Relaxed structures from a DFT study of Co on Ta's site at the ⟨100⟩ edge dislocation in Ta (Im-3m)

They can include metastable forms and reference structures, such as a clean host or a free molecule. Learned potentials proposed many of the starting structures, and made any amorphous part.

The defect in the dipole's cell (CoTa407), relaxed in PBEsol with the first 198 atoms held:
408
Lattice="28.0768 0 0 0.112 27.8346 2.3206 0 0 9.2825" pbc="T T T"
Ta 1.74 1.215 2.318
Ta 12.309 1.242 2.318
Ta 5.327 1.472 2.318
Ta 8.729 1.502 2.318
Ta 17.715 3.101 2.318
Ta 21.093 3.052 2.319
Ta 24.468 3.122 2.318
Ta 14.313 3.249 2.318
Ta 27.883 3.274 2.318
Ta 3.347 3.497 2.319
Ta 10.697 3.538 2.317
Ta 7.019 3.828 2.317
Ta 16.106 5.436 2.319
Ta 19.435 5.353 2.319
Ta 22.764 5.365 2.319
Ta 26.097 5.458 2.318
Ta 1.37 5.593 2.318
Ta 12.763 5.572 2.317
Ta 4.778 5.749 2.321
Ta 9.258 5.774 2.313
Ta 17.836 7.697 2.318
Ta 21.106 7.659 2.319
Ta 24.381 7.711 2.319
Ta 14.589 7.81 2.318
Ta 27.636 7.831 2.318
Ta 2.739 8.019 2.319
Ta 11.427 8.005 2.315
Ta 5.71 8.284 2.317
Ta 8.484 8.375 2.315
Ta 0.963 10.323 2.319
Ta 13.211 10.316 2.317
Ta 4.005 10.595 2.318
Ta 10.188 10.617 2.316
Ta 7.082 10.804 2.316
Ta 5.515 13.109 2.318
Ta 8.672 13.114 2.316
Ta 3.933 15.4 2.317
Ta 10.266 15.406 2.318
Ta 7.101 15.495 2.317
Ta 5.497 17.825 2.317
Ta 8.721 17.83 2.318
Ta 7.118 20.176 2.318
Ta 5.461 22.47 2.318
Ta 8.789 22.482 2.318
Ta 3.756 24.713 2.319
Ta 10.51 24.734 2.319
Ta 7.131 24.783 2.318
Ta 1.984 26.882 2.318
Ta 12.273 26.921 2.318
Ta 5.442 27.041 2.318
Ta 8.841 27.06 2.318
Ta 14.161 1.058 4.639
Ta 28.016 1.079 4.639
Ta 3.553 1.359 4.638
Ta 10.469 1.425 4.638
Ta 7.043 1.525 4.638
Ta 19.401 3.06 4.639
Ta 22.783 3.075 4.639
Ta 16.023 3.164 4.639
Ta 26.164 3.188 4.639
Ta 1.551 3.376 4.639
Ta 12.562 3.352 4.638
Ta 5.207 3.688 4.639
Ta 8.789 3.801 4.638
Ta 21.1 5.344 4.639
Ta 17.769 5.387 4.64
Ta 24.431 5.407 4.639
Ta 14.436 5.5 4.639
Ta 27.765 5.52 4.638
Ta 11.097 5.629 4.637
Ta 3.053 5.663 4.64
Ta 6.778 5.936 4.645
Ta 16.206 7.748 4.639
Ta 19.47 7.666 4.639
Ta 22.744 7.674 4.64
Ta 26.014 7.767 4.639
Ta 1.161 7.909 4.639
Ta 12.992 7.902 4.637
Ta 4.266 8.111 4.638
Ta 9.918 8.076 4.635
Ta 7.119 8.6 4.637
Ta 2.487 10.444 4.639
Ta 11.692 10.442 4.636
Ta 5.509 10.768 4.638
Ta 8.679 10.779 4.637
Ta 3.943 13.016 4.638
Ta 10.246 13.026 4.637
Ta 7.096 13.143 4.637
Ta 5.514 15.464 4.637
Ta 8.687 15.472 4.638
Ta 7.109 17.841 4.638
Ta 5.48 20.161 4.638
Ta 8.754 20.169 4.639
Ta 7.124 22.491 4.639
Ta 5.441 24.76 4.639
Ta 8.823 24.775 4.639
Ta 3.726 26.98 4.638
Ta 10.546 27.007 4.639
Ta 7.143 27.07 4.639
Ta 1.74 1.215 6.959
Ta 12.309 1.242 6.959
Ta 5.327 1.472 6.959
Ta 8.729 1.501 6.959
Ta 17.715 3.101 6.96
Ta 21.093 3.052 6.96
Ta 24.468 3.122 6.959
Ta 14.313 3.249 6.96
Ta 27.883 3.274 6.959
Ta 3.347 3.497 6.96
Ta 10.697 3.538 6.958
Ta 7.019 3.828 6.959
Ta 16.106 5.436 6.96
Ta 19.435 5.353 6.96
Ta 22.764 5.365 6.96
Ta 26.097 5.458 6.959
Ta 1.37 5.593 6.959
Ta 12.763 5.572 6.958
Ta 4.778 5.749 6.962
Ta 9.258 5.774 6.954
Ta 17.836 7.697 6.96
Ta 21.106 7.659 6.961
Ta 24.381 7.711 6.96
Ta 14.589 7.81 6.959
Ta 27.636 7.831 6.959
Ta 2.739 8.019 6.96
Ta 11.427 8.005 6.956
Ta 5.71 8.284 6.958
Ta 8.484 8.375 6.956
Ta 0.963 10.323 6.96
Ta 13.211 10.316 6.958
Ta 4.005 10.595 6.959
Ta 10.188 10.617 6.957
Ta 7.082 10.804 6.958
Ta 5.515 13.109 6.959
Ta 8.672 13.114 6.957
Ta 3.933 15.4 6.958
Ta 10.266 15.406 6.959
Ta 7.101 15.495 6.958
Ta 5.497 17.825 6.958
Ta 8.721 17.83 6.959
Ta 7.118 20.176 6.959
Ta 5.461 22.47 6.96
Ta 8.789 22.482 6.959
Ta 3.756 24.713 6.96
Ta 10.51 24.734 6.96
Ta 7.131 24.783 6.959
Ta 1.984 26.882 6.959
Ta 12.273 26.921 6.959
Ta 5.442 27.041 6.959
Ta 8.841 27.06 6.96
Ta 14.162 1.058 9.28
Ta 28.016 1.079 9.28
Ta 3.553 1.359 9.279
Ta 10.469 1.425 9.279
Ta 7.043 1.525 9.279
Ta 19.401 3.06 9.28
Ta 22.783 3.075 9.28
Ta 16.023 3.164 9.28
Ta 26.164 3.188 9.28
Ta 1.551 3.376 9.28
Ta 12.562 3.352 9.279
Ta 5.206 3.688 9.28
Ta 8.789 3.801 9.279
Ta 21.1 5.343 9.28
Ta 17.769 5.387 9.281
Ta 24.431 5.407 9.279
Ta 14.436 5.5 9.28
Ta 27.765 5.52 9.279
Ta 11.097 5.629 9.277
Ta 3.053 5.663 9.281
Ta 6.778 5.936 9.285
Ta 16.206 7.748 9.28
Ta 19.47 7.666 9.28
Ta 22.744 7.674 9.281
Ta 26.014 7.767 9.28
Ta 1.161 7.909 9.28
Ta 12.992 7.902 9.277
Ta 4.266 8.111 9.279
Ta 9.918 8.076 9.276
Ta 7.119 8.6 9.277
Ta 2.487 10.444 9.28
Ta 11.692 10.442 9.277
Ta 5.509 10.768 9.279
Ta 8.679 10.779 9.277
Ta 3.943 13.016 9.279
Ta 10.246 13.026 9.278
Ta 7.096 13.143 9.278
Ta 5.514 15.464 9.278
Ta 8.687 15.472 9.279
Ta 7.109 17.841 9.278
Ta 5.48 20.161 9.279
Ta 8.754 20.169 9.28
Ta 7.125 22.491 9.279
Ta 5.441 24.76 9.28
Ta 8.823 24.775 9.28
Ta 3.726 26.98 9.279
Ta 10.546 27.007 9.279
Ta 7.143 27.07 9.279
Ta 19.799 19.465 2.192
Ta 22.473 19.529 2.214
Ta 19.385 0.775 2.318
Ta 22.782 0.79 2.319
Ta 15.95 0.914 2.319
Ta 26.236 0.948 2.319
Ta 19.504 10.009 2.318
Ta 22.725 10.013 2.319
Ta 16.317 10.12 2.318
Ta 25.921 10.129 2.32
Ta 21.123 12.35 2.32
Ta 17.959 12.437 2.319
Ta 24.291 12.441 2.32
Ta 14.855 12.643 2.319
Ta 27.402 12.646 2.32
Ta 2.403 12.884 2.319
Ta 11.789 12.893 2.318
Ta 19.55 14.737 2.312
Ta 22.712 14.739 2.313
Ta 16.445 14.955 2.318
Ta 25.816 14.959 2.318
Ta 0.814 15.2 2.319
Ta 13.38 15.205 2.319
Ta 21.142 17.021 2.323
Ta 18.064 17.243 2.309
Ta 24.197 17.254 2.31
Ta 15.029 17.526 2.319
Ta 27.248 17.519 2.318
Ta 2.298 17.709 2.32
Ta 11.913 17.72 2.321
Ta 16.827 19.832 2.319
Ta 25.458 19.82 2.318
Ta 0.58 20.005 2.321
Ta 13.647 20.025 2.32
Ta 3.841 20.124 2.319
Ta 10.391 20.138 2.319
Ta 23.401 22.054 2.277
Ta 26.841 22.236 2.318
Ta 15.476 22.255 2.314
Ta 2.122 22.377 2.321
Ta 12.124 22.398 2.319
Ta 21.199 23.996 2.3
Ta 17.54 24.284 2.313
Ta 24.851 24.317 2.303
Ta 0.333 24.559 2.321
Ta 13.921 24.583 2.318
Ta 19.496 26.327 2.317
Ta 22.892 26.35 2.311
Ta 15.922 26.586 2.317
Ta 26.471 26.61 2.315
Ta 18.995 22.035 2.353
Ta 17.678 0.827 4.64
Ta 21.083 0.761 4.643
Ta 24.496 0.852 4.642
Ta 21.114 9.997 4.641
Ta 17.904 10.05 4.639
Ta 24.329 10.06 4.641
Ta 14.752 10.212 4.638
Ta 27.493 10.221 4.64
Ta 19.538 12.371 4.64
Ta 22.71 12.375 4.641
Ta 16.401 12.53 4.639
Ta 25.852 12.534 4.639
Ta 0.864 12.765 4.639
Ta 13.319 12.763 4.638
Ta 21.129 14.701 4.641
Ta 17.988 14.828 4.641
Ta 24.274 14.834 4.639
Ta 14.922 15.088 4.639
Ta 27.347 15.085 4.64
Ta 2.363 15.312 4.638
Ta 11.834 15.318 4.639
Ta 19.559 17.087 4.641
Ta 22.7 17.091 4.64
Ta 16.562 17.411 4.642
Ta 25.711 17.407 4.639
Ta 0.714 17.624 4.639
Ta 13.491 17.633 4.639
Ta 3.891 17.78 4.637
Ta 10.326 17.79 4.639
Ta 21.095 19.295 4.642
Ta 23.896 19.732 4.64
Ta 18.362 19.762 4.642
Ta 15.254 19.935 4.641
Ta 27.036 19.93 4.639
Ta 2.201 20.069 4.639
Ta 12.027 20.086 4.639
Ta 21.455 21.928 4.628
Ta 17.139 22.194 4.641
Ta 25.139 22.161 4.638
Ta 0.444 22.313 4.639
Ta 13.799 22.33 4.639
Ta 3.789 22.427 4.639
Ta 10.459 22.447 4.638
Ta 19.439 24.048 4.639
Ta 23.021 24.14 4.639
Ta 26.643 24.447 4.639
Ta 15.677 24.476 4.639
Ta 2.055 24.646 4.639
Ta 12.206 24.668 4.639
Ta 21.186 26.313 4.639
Ta 17.754 26.41 4.639
Ta 24.663 26.466 4.64
Ta 0.196 26.749 4.639
Ta 14.068 26.771 4.639
Ta 19 22.033 6.932
Ta 19.381 0.774 6.96
Ta 22.786 0.789 6.96
Ta 15.95 0.912 6.96
Ta 26.233 0.946 6.96
Ta 19.504 10.009 6.962
Ta 22.726 10.013 6.963
Ta 16.317 10.12 6.959
Ta 25.92 10.129 6.961
Ta 21.123 12.349 6.961
Ta 17.959 12.437 6.96
Ta 24.291 12.441 6.962
Ta 14.855 12.644 6.958
Ta 27.401 12.646 6.959
Ta 2.402 12.884 6.958
Ta 11.789 12.892 6.957
Ta 19.55 14.737 6.97
Ta 22.712 14.738 6.967
Ta 16.445 14.955 6.962
Ta 25.816 14.96 6.961
Ta 0.815 15.2 6.96
Ta 13.38 15.204 6.959
Ta 21.142 17.02 6.959
Ta 18.063 17.242 6.973
Ta 24.198 17.255 6.969
Ta 15.028 17.526 6.962
Ta 27.248 17.518 6.961
Ta 2.298 17.71 6.956
Ta 11.913 17.72 6.958
Ta 16.828 19.833 6.965
Ta 25.459 19.821 6.959
Ta 0.58 20.005 6.958
Ta 13.646 20.025 6.96
Ta 3.841 20.124 6.958
Ta 10.391 20.138 6.958
Ta 23.398 22.053 6.995
Ta 26.841 22.237 6.96
Ta 15.476 22.256 6.966
Ta 2.123 22.377 6.958
Ta 12.124 22.398 6.958
Ta 21.2 23.997 6.977
Ta 17.542 24.283 6.966
Ta 24.85 24.316 6.974
Ta 0.333 24.56 6.957
Ta 13.921 24.583 6.959
Ta 19.497 26.327 6.961
Ta 22.892 26.35 6.968
Ta 15.922 26.586 6.961
Ta 26.47 26.61 6.963
Ta 19.796 19.464 7.093
Ta 22.47 19.528 7.068
Ta 17.679 0.827 9.279
Ta 21.083 0.761 9.277
Ta 24.496 0.852 9.279
Ta 17.902 10.049 9.28
Ta 21.115 9.997 9.282
Ta 24.33 10.059 9.282
Ta 14.751 10.211 9.28
Ta 27.494 10.219 9.281
Ta 19.535 12.371 9.282
Ta 22.712 12.376 9.282
Ta 16.396 12.527 9.28
Ta 25.858 12.531 9.281
Ta 0.868 12.762 9.28
Ta 13.315 12.761 9.279
Ta 21.13 14.705 9.282
Ta 17.987 14.829 9.282
Ta 24.276 14.832 9.281
Ta 14.914 15.082 9.28
Ta 27.352 15.082 9.281
Ta 2.365 15.311 9.279
Ta 11.832 15.317 9.28
Ta 19.592 17.111 9.283
Ta 22.68 17.118 9.28
Ta 16.544 17.391 9.283
Ta 25.725 17.391 9.28
Ta 0.729 17.622 9.28
Ta 13.477 17.63 9.281
Ta 3.891 17.78 9.278
Ta 10.325 17.791 9.28
Co 21.142 19.066 9.284
Ta 18.328 19.73 9.285
Ta 23.957 19.712 9.279
Ta 15.239 19.935 9.282
Ta 27.063 19.924 9.28
Ta 2.207 20.069 9.28
Ta 12.024 20.088 9.28
Ta 21.253 21.637 9.278
Ta 17.167 22.181 9.282
Ta 25.176 22.159 9.279
Ta 0.458 22.314 9.28
Ta 13.795 22.334 9.28
Ta 3.79 22.427 9.281
Ta 10.459 22.448 9.279
Ta 19.45 24.004 9.28
Ta 22.937 24.062 9.28
Ta 15.683 24.467 9.28
Ta 26.673 24.455 9.28
Ta 2.057 24.647 9.281
Ta 12.206 24.67 9.28
Ta 21.183 26.286 9.281
Ta 17.759 26.405 9.28
Ta 24.649 26.445 9.281
Ta 0.206 26.755 9.28
Ta 14.067 26.772 9.28

The defect in the dipole's cell (CoTa407), relaxed in PBEsol with the first 198 atoms held:
408
Lattice="28.0768 0 0 0.112 27.8346 2.3206 0 0 9.2825" pbc="T T T"
Ta 26.24 0.953 2.319
Ta 1.74 1.215 2.318
Ta 12.309 1.242 2.318
Ta 5.327 1.472 2.318
Ta 8.729 1.502 2.318
Ta 17.715 3.101 2.318
Ta 21.093 3.052 2.319
Ta 24.468 3.122 2.318
Ta 14.313 3.249 2.318
Ta 27.883 3.274 2.318
Ta 3.347 3.497 2.319
Ta 10.697 3.538 2.317
Ta 7.019 3.828 2.317
Ta 16.106 5.436 2.319
Ta 19.435 5.353 2.319
Ta 22.764 5.365 2.319
Ta 26.097 5.458 2.318
Ta 1.37 5.593 2.318
Ta 12.763 5.572 2.317
Ta 4.778 5.749 2.321
Ta 9.258 5.774 2.313
Ta 17.836 7.697 2.318
Ta 21.106 7.659 2.319
Ta 24.381 7.711 2.319
Ta 14.589 7.81 2.318
Ta 27.636 7.831 2.318
Ta 2.739 8.019 2.319
Ta 11.427 8.005 2.315
Ta 5.71 8.284 2.317
Ta 8.484 8.375 2.315
Ta 0.963 10.323 2.319
Ta 4.005 10.595 2.318
Ta 10.188 10.617 2.316
Ta 7.082 10.804 2.316
Ta 2.404 12.882 2.318
Ta 5.515 13.109 2.318
Ta 8.672 13.114 2.316
Ta 3.933 15.4 2.317
Ta 7.101 15.495 2.317
Ta 5.497 17.825 2.317
Ta 3.844 20.124 2.318
Ta 7.118 20.176 2.318
Ta 5.461 22.47 2.318
Ta 3.756 24.713 2.319
Ta 7.131 24.783 2.318
Ta 1.984 26.882 2.318
Ta 5.442 27.041 2.318
Ta 8.841 27.06 2.318
Ta 28.016 1.079 4.639
Ta 3.553 1.359 4.638
Ta 10.469 1.425 4.638
Ta 7.043 1.525 4.638
Ta 19.401 3.06 4.639
Ta 22.783 3.075 4.639
Ta 16.023 3.164 4.639
Ta 26.164 3.188 4.639
Ta 1.551 3.376 4.639
Ta 12.562 3.352 4.638
Ta 5.207 3.688 4.639
Ta 8.789 3.801 4.638
Ta 21.1 5.344 4.639
Ta 17.769 5.387 4.64
Ta 24.431 5.407 4.639
Ta 14.436 5.5 4.639
Ta 27.765 5.52 4.638
Ta 11.097 5.629 4.637
Ta 3.053 5.663 4.64
Ta 6.778 5.936 4.645
Ta 16.206 7.748 4.639
Ta 19.47 7.666 4.639
Ta 22.744 7.674 4.64
Ta 26.014 7.767 4.639
Ta 1.161 7.909 4.639
Ta 12.992 7.902 4.637
Ta 4.266 8.111 4.638
Ta 9.918 8.076 4.635
Ta 7.119 8.6 4.637
Ta 27.495 10.216 4.64
Ta 2.487 10.444 4.639
Ta 11.692 10.442 4.636
Ta 5.509 10.768 4.638
Ta 8.679 10.779 4.637
Ta 3.943 13.016 4.638
Ta 7.096 13.143 4.637
Ta 2.367 15.309 4.639
Ta 5.514 15.464 4.637
Ta 8.687 15.472 4.638
Ta 3.894 17.779 4.637
Ta 7.109 17.841 4.638
Ta 5.48 20.161 4.638
Ta 3.793 22.427 4.64
Ta 7.124 22.491 4.639
Ta 2.06 24.647 4.64
Ta 5.441 24.76 4.639
Ta 8.823 24.775 4.639
Ta 0.208 26.756 4.639
Ta 3.726 26.98 4.638
Ta 10.546 27.007 4.639
Ta 7.143 27.07 4.639
Ta 26.24 0.953 6.96
Ta 1.74 1.215 6.959
Ta 12.309 1.242 6.959
Ta 5.327 1.472 6.959
Ta 8.729 1.501 6.959
Ta 17.715 3.101 6.96
Ta 21.093 3.052 6.96
Ta 24.468 3.122 6.959
Ta 14.313 3.249 6.96
Ta 27.883 3.274 6.959
Ta 3.347 3.497 6.96
Ta 10.697 3.538 6.958
Ta 7.019 3.828 6.959
Ta 16.106 5.436 6.96
Ta 19.435 5.353 6.96
Ta 22.764 5.365 6.96
Ta 26.097 5.458 6.959
Ta 1.37 5.593 6.959
Ta 12.763 5.572 6.958
Ta 4.778 5.749 6.962
Ta 9.258 5.774 6.954
Ta 17.836 7.697 6.96
Ta 21.106 7.659 6.961
Ta 24.381 7.711 6.96
Ta 14.589 7.81 6.959
Ta 27.636 7.831 6.959
Ta 2.739 8.019 6.96
Ta 11.427 8.005 6.956
Ta 5.71 8.284 6.958
Ta 8.484 8.375 6.956
Ta 0.963 10.323 6.96
Ta 4.005 10.595 6.959
Ta 10.188 10.617 6.957
Ta 7.082 10.804 6.958
Ta 2.404 12.882 6.959
Ta 5.515 13.109 6.959
Ta 8.672 13.114 6.957
Ta 3.933 15.4 6.958
Ta 7.101 15.495 6.958
Ta 5.497 17.825 6.958
Ta 3.844 20.124 6.959
Ta 7.118 20.176 6.959
Ta 5.461 22.47 6.96
Ta 3.756 24.713 6.96
Ta 7.131 24.783 6.959
Ta 1.984 26.882 6.959
Ta 5.442 27.041 6.959
Ta 8.841 27.06 6.96
Ta 28.016 1.079 9.28
Ta 3.553 1.359 9.279
Ta 10.469 1.425 9.279
Ta 7.043 1.525 9.279
Ta 19.401 3.06 9.28
Ta 22.783 3.075 9.28
Ta 16.023 3.164 9.28
Ta 26.164 3.188 9.28
Ta 1.551 3.376 9.28
Ta 12.562 3.352 9.279
Ta 5.206 3.688 9.28
Ta 8.789 3.801 9.279
Ta 21.1 5.343 9.28
Ta 17.769 5.387 9.281
Ta 24.431 5.407 9.279
Ta 14.436 5.5 9.28
Ta 27.765 5.52 9.279
Ta 11.097 5.629 9.277
Ta 3.053 5.663 9.281
Ta 6.778 5.936 9.285
Ta 16.206 7.748 9.28
Ta 19.47 7.666 9.28
Ta 22.744 7.674 9.281
Ta 26.014 7.767 9.28
Ta 1.161 7.909 9.28
Ta 12.992 7.902 9.277
Ta 4.266 8.111 9.279
Ta 9.918 8.076 9.276
Ta 7.119 8.6 9.277
Ta 27.495 10.216 9.28
Ta 2.487 10.444 9.28
Ta 11.692 10.442 9.277
Ta 5.509 10.768 9.279
Ta 8.679 10.779 9.277
Ta 3.943 13.016 9.279
Ta 7.096 13.143 9.278
Ta 2.367 15.309 9.279
Ta 5.514 15.464 9.278
Ta 8.687 15.472 9.279
Ta 3.894 17.779 9.278
Ta 7.109 17.841 9.278
Ta 5.48 20.161 9.279
Ta 3.793 22.427 9.28
Ta 7.125 22.491 9.279
Ta 2.06 24.647 9.28
Ta 5.441 24.76 9.28
Ta 8.823 24.775 9.28
Ta 0.208 26.756 9.28
Ta 3.726 26.98 9.279
Ta 10.546 27.007 9.279
Ta 7.143 27.07 9.279
Ta 19.377 0.768 2.313
Ta 22.781 0.798 2.319
Ta 15.956 0.904 2.312
Ta 19.506 10.007 2.319
Ta 22.73 10.015 2.32
Ta 16.316 10.115 2.317
Ta 25.921 10.133 2.32
Ta 13.209 10.315 2.317
Ta 21.127 12.349 2.32
Ta 17.957 12.423 2.319
Ta 24.29 12.451 2.32
Ta 14.844 12.631 2.317
Ta 27.4 12.65 2.319
Ta 11.782 12.892 2.317
Ta 19.548 14.719 2.32
Ta 22.699 14.762 2.319
Ta 16.421 14.926 2.319
Ta 25.804 14.973 2.319
Ta 0.813 15.198 2.318
Ta 13.368 15.204 2.318
Ta 10.264 15.409 2.318
Ta 21.103 17.059 2.319
Ta 18.018 17.197 2.32
Ta 24.18 17.278 2.319
Ta 15.007 17.521 2.32
Ta 27.244 17.515 2.318
Ta 2.297 17.708 2.317
Ta 11.902 17.725 2.319
Ta 8.721 17.832 2.318
Co 19.553 19.085 2.32
Ta 22.404 19.602 2.318
Ta 25.464 19.829 2.318
Ta 16.805 19.87 2.322
Ta 0.579 19.999 2.319
Ta 13.626 20.018 2.319
Ta 10.386 20.143 2.318
Ta 19.795 21.59 2.319
Ta 23.382 22.084 2.318
Ta 26.848 22.239 2.319
Ta 15.405 22.278 2.32
Ta 2.126 22.373 2.319
Ta 12.116 22.397 2.318
Ta 8.792 22.485 2.317
Ta 21.246 24.017 2.319
Ta 17.762 24.054 2.318
Ta 24.873 24.329 2.318
Ta 0.341 24.559 2.319
Ta 13.889 24.599 2.318
Ta 10.513 24.736 2.318
Ta 19.484 26.296 2.319
Ta 22.908 26.373 2.319
Ta 16 26.492 2.319
Ta 26.489 26.623 2.319
Ta 12.272 26.927 2.317
Ta 20.983 19.329 4.502
Ta 17.676 0.824 4.639
Ta 21.075 0.765 4.639
Ta 24.496 0.861 4.64
Ta 14.175 1.044 4.639
Ta 17.904 10.045 4.638
Ta 21.118 9.998 4.64
Ta 24.33 10.064 4.641
Ta 14.75 10.206 4.638
Ta 19.539 12.365 4.642
Ta 22.712 12.386 4.641
Ta 16.392 12.515 4.639
Ta 25.851 12.542 4.641
Ta 0.863 12.764 4.64
Ta 13.312 12.759 4.639
Ta 10.244 13.028 4.638
Ta 21.13 14.708 4.634
Ta 17.972 14.801 4.637
Ta 24.264 14.849 4.638
Ta 14.899 15.076 4.641
Ta 27.342 15.086 4.64
Ta 11.827 15.32 4.638
Ta 19.531 17.039 4.648
Ta 22.664 17.127 4.634
Ta 16.528 17.387 4.637
Ta 25.703 17.406 4.634
Ta 0.716 17.62 4.639
Ta 13.476 17.638 4.637
Ta 10.324 17.794 4.642
Ta 18.306 19.684 4.56
Ta 23.902 19.725 4.629
Ta 15.255 19.939 4.631
Ta 27.045 19.923 4.639
Ta 2.208 20.064 4.638
Ta 12.024 20.097 4.64
Ta 8.755 20.171 4.64
Ta 17.207 22.164 4.565
Ta 25.163 22.162 4.631
Ta 0.458 22.307 4.639
Ta 13.799 22.333 4.647
Ta 10.457 22.454 4.642
Ta 19.472 24 4.622
Ta 23.061 24.186 4.639
Ta 15.726 24.44 4.614
Ta 26.675 24.456 4.637
Ta 12.212 24.673 4.644
Ta 21.173 26.311 4.644
Ta 17.77 26.379 4.624
Ta 24.689 26.49 4.641
Ta 14.1 26.755 4.631
Ta 21.554 21.914 4.773
Ta 19.377 0.769 6.965
Ta 22.781 0.798 6.961
Ta 15.956 0.904 6.966
Ta 19.507 10.008 6.96
Ta 22.728 10.016 6.962
Ta 16.317 10.117 6.958
Ta 25.919 10.134 6.961
Ta 13.21 10.317 6.958
Ta 17.959 12.425 6.96
Ta 21.125 12.352 6.962
Ta 24.287 12.452 6.961
Ta 14.851 12.637 6.959
Ta 27.397 12.65 6.96
Ta 11.784 12.893 6.957
Ta 19.552 14.726 6.962
Ta 22.699 14.76 6.96
Ta 16.431 14.939 6.961
Ta 25.801 14.97 6.961
Ta 0.81 15.2 6.96
Ta 13.373 15.204 6.959
Ta 10.267 15.41 6.959
Ta 21.129 17.067 6.961
Ta 18.026 17.213 6.961
Ta 24.177 17.275 6.96
Ta 15.017 17.526 6.961
Ta 27.232 17.519 6.961
Ta 2.295 17.707 6.958
Ta 11.916 17.726 6.96
Ta 8.723 17.832 6.958
Ta 19.716 19.451 6.961
Ta 22.436 19.588 6.96
Ta 16.827 19.844 6.961
Ta 25.459 19.821 6.96
Ta 0.58 19.997 6.96
Ta 13.663 20.034 6.961
Ta 10.398 20.143 6.959
Ta 18.993 22.045 6.964
Ta 23.508 22.083 6.959
Ta 26.855 22.233 6.96
Ta 15.498 22.263 6.96
Ta 2.125 22.371 6.96
Ta 12.14 22.401 6.959
Ta 8.795 22.484 6.958
Ta 21.201 24.041 6.96
Ta 17.543 24.256 6.96
Ta 24.914 24.355 6.96
Ta 0.345 24.557 6.959
Ta 13.957 24.578 6.959
Ta 10.522 24.736 6.959
Ta 19.47 26.335 6.959
Ta 22.909 26.372 6.96
Ta 15.948 26.566 6.96
Ta 26.498 26.626 6.96
Ta 12.294 26.915 6.958
Ta 21.557 21.913 9.146
Ta 17.668 0.817 9.281
Ta 21.082 0.762 9.281
Ta 24.497 0.859 9.281
Ta 14.187 1.031 9.28
Ta 17.904 10.045 9.28
Ta 21.117 9.998 9.283
Ta 24.33 10.064 9.282
Ta 14.749 10.206 9.28
Ta 19.539 12.366 9.28
Ta 22.712 12.386 9.283
Ta 16.392 12.516 9.279
Ta 25.852 12.541 9.28
Ta 0.863 12.764 9.28
Ta 13.311 12.76 9.277
Ta 10.245 13.027 9.277
Ta 21.13 14.708 9.287
Ta 17.971 14.801 9.286
Ta 24.264 14.85 9.283
Ta 14.899 15.075 9.279
Ta 27.343 15.086 9.281
Ta 11.827 15.32 9.279
Ta 19.531 17.039 9.273
Ta 22.664 17.127 9.285
Ta 16.528 17.388 9.286
Ta 25.702 17.406 9.286
Ta 0.717 17.62 9.279
Ta 13.476 17.638 9.284
Ta 10.323 17.793 9.277
Ta 23.904 19.725 9.291
Ta 15.255 19.939 9.291
Ta 27.045 19.923 9.281
Ta 2.208 20.064 9.281
Ta 12.023 20.096 9.279
Ta 8.755 20.171 9.277
Ta 25.162 22.162 9.288
Ta 0.458 22.308 9.282
Ta 13.799 22.334 9.272
Ta 10.458 22.454 9.276
Ta 19.473 23.999 9.297
Ta 23.06 24.187 9.281
Ta 15.726 24.441 9.306
Ta 26.676 24.456 9.283
Ta 12.212 24.673 9.274
Ta 21.173 26.312 9.275
Ta 17.771 26.379 9.296
Ta 24.689 26.491 9.28
Ta 14.099 26.755 9.287
Ta 20.982 19.329 9.417
Ta 18.305 19.686 9.363
Ta 17.205 22.164 9.358
